{"formula": "NbMnAs", "sg": "P-62m", "xc": "GGA-PBEsol", "remark": "not the ground state", "heat of formation [eV atom⁻¹]": -0.48}
{"formula": "Hf₂VZn(110) slab", "sg": "P4/mmm", "case": "6.9 Å slab", "xc": "GGA-PBEsol", "remark": "doubtful", "average nearest-neighbor distance [Å]": 2.747, "slab thickness between the outermost nuclei [Å]": 4.622, "closest atom–atom distance [Å]": 2.668}